Computed values

Ni_W + H adatom pair in a suspended 2H-WS2 monolayer / hybrid DFT (HSE06) (remark: such sites, shapes and spins missed their lab check) / distance from the Ni atom to its nearest neighbour, S (charge +1): 2.20 Å / Bader charge of the Ni atom (charge +1): 0.51 e / distance from the H atom to its nearest neighbour, S (charge +1): 1.35 Å / height of the H atom above the sheet's outer atomic plane (charge +1): 1.16 Å / Bader charge of the H atom (charge +1): 0.03 e / distance from the Ni atom to its nearest neighbour, S (charge 0): 2.28 Å